At the r²SCAN level, paired C-on-P and P-on-C antisites in Nb2CP MAX phase (charge: 0) shows an energy cost of swapping two nearby atoms of 3.17 eV.

According to DD-RSH-CAM, a sulfur-on-zinc antisite defect (S_{Zn}) in hexagonal ZnS has a (+3/+2) charge transition level above the VBM of 0.00 eV, a (+3/+2) charge transition level below the CBM of 4.15 eV, a (+2/+1) charge transition level above the VBM of 0.63 eV, a (+2/+1) charge transition level below the CBM of 3.53 eV, a (+1/0) charge transition level above the VBM of 0.92 eV and a (+1/0) charge transition level below the CBM of 3.23 eV.

According to r²SCAN with HSE06 band edges, fluorine substituting for oxygen (F_{O}) in orthorhombic BaSiO3 (Wyckoff position 4a (0.24, 0.61, 0.83)) has a (+1/-1) charge transition level above the VBM of 4.62 eV and a (+1/-1) charge transition level below the CBM of 1.76 eV.

According to r²SCAN with HSE06 band edges, an oxygen vacancy (V_{O}) in AlGeO3 (space group P-31m) (defect formation energy minimized over growth conditions) has a ΔEf(q = +2) with the Fermi energy at the VBM of -1.12 eV, a ΔEf(q = +1) with the Fermi energy at the VBM of 0.23 eV and a ΔEf(q = 0) with the Fermi energy at the VBM of 1.96 eV.

According to r²SCAN, the (120) surface plane of orthorhombic CoSe2 (space group Pnnm) (outermost layer half a plane of Co, subsurface 2 Se) has an isotropic part of the surface stress tensor (positive for tension) of 1.5 N/m.

According to HSE06, the (100) surface plane of Ba3SnP3 (space group P21/c) (outermost layer Ba, subsurface SnP, from the bulk band edges) has a VBM depth below vacuum of 3.2 eV.

According to r²SCAN, F migration by the interstitial mechanism in GeO2 (rutile, charge +1) (remark: this method missed its lab check) has an energy barrier to migration along [1 -1 0] of 1.63 eV.

At the r²SCAN level, the (001) surface of CaPd5P2 (space group Immm) (ending in half a plane of CaPd over 2 Pd) shows a surface formation energy of 1.2 J m⁻².